Calculated properties

| formula | space group | case | method | remark | lowest stable charge state [e] |
|---|---|---|---|---|---|
| ordered Mg0.75Cd0.25Te | No. 215 | P replacing Mg (P_Mg), atomically ordered alloy | HSE06 hybrid DFT | a charge may not be stable | -2 |
| zincblende boron phosphide | - | K replacing B (K_B) | r²SCAN with HSE06 band edges | a charge may not be stable | -2 |
| ordered AlSb0.125As0.875 | No. 216 | Cr in an interstitial position (Cr_i), atomically ordered alloy | HSE06 hybrid DFT | a lower state may be missing; a further charge may be stable; this method missed its lab check | 0.00 |
| GaAl3P4 | P-43m | interstitial Fe, an ordered alloy | r²SCAN with HSE06 band edges | a lower state may be missing | 0.00 |
| alpha-arsenic selenide | - | Au replacing As (Au_As), site 4e (3 × Se, mean bond length 2.43 Å) | r²SCAN+rVV10 with HSE06 band edges | - | -2 |
| ordered Ga0.125Al0.875N | No. 8 | Cr in an interstitial position (Cr_i), atomically ordered alloy | r²SCAN with HSE06 band edges | a lower state may be missing; a charge may not be stable | -2 |
| rhombohedral LaAlO3 | R-3c | Ca on Al's site | DD-RSH-CAM | a further charge may be stable; this method missed its lab check | -1 |
| ScAl7N8 | Cm | interstitial Ta, an ordered alloy | HSE06 hybrid DFT | a lower state may be missing; a charge may not be stable; a further charge may be stable; this method missed its lab check | -3 |
| ordered ZnSe0.25S0.75 | No. 215 | Sn replacing S (Sn_S), atomically ordered alloy | HSE06 hybrid DFT | a further charge may be stable; a charge may not be stable | -2 |
| wurtzite aluminum nitride | No. 186 | Ta in an interstitial position (Ta_i) | HSE06 hybrid DFT | a lower state may be missing; a charge may not be stable; this method missed its lab check | -2 |
| orthorhombic antimony triselenide | No. 62 | Gd replacing Sb (Gd_Sb), 4c Wyckoff site, 6 Se neighbors, mean distance 2.95 Å | DD-RSH-CAM | a charge may not be stable; the carriers may be the host's own | -2 |
| Al7BN8 | No. 8 | Ir replacing B (Ir_B), atomically ordered alloy | r²SCAN with HSE06 band edges | a charge may not be stable; the carriers may be the host's own | -4 |
| α-AlF3 | R-3c | interstitial Mn | DD-RSH-CAM | a lower state may be missing; a further charge may be stable; this method missed its lab check | -3 |
| ordered Ga0.875Al0.125As | No. 216 | Nb replacing Al (Nb_Al), atomically ordered alloy | r²SCAN with HSE06 band edges | - | 0.00 |
| InAl3As4 | P-43m | W on Al's site, an ordered alloy | HSE06 hybrid DFT | - | -1 |
| zircon (ZrSiO4) | - | W replacing Zr (W_Zr) | DD-RSH-CAM | the carriers may be the host's own; a charge may not be stable | -2 |
| YAG (YAG) | No. 230 | Au in an interstitial position (Au_i) | r²SCAN with HSE06 band edges | a lower state may be missing; a further charge may be stable | -1 |
| B20 ruthenium monosilicide | - | Au in an interstitial position (Au_i) | HSE06 hybrid DFT | a lower state may be missing; a further charge may be stable; this method missed its lab check | -1 |
| ordered PbZr0.5Ti0.5O3 | No. 160 | Ru replacing Zr (Ru_Zr) | r²SCAN with HSE06 band edges | a charge may not be stable; the carriers may be the host's own | -4 |
| MgZn3Se4 | P-43m | interstitial Ni, an ordered alloy | HSE06 hybrid DFT | a lower state may be missing; this method missed its lab check | 0.00 |